Task: estimate the PBEsol result for Fe2PdNi5 (Pbam) (+0.5% biaxial strain in the (001) plane).
Answer: atomic volume 11 Å³/atom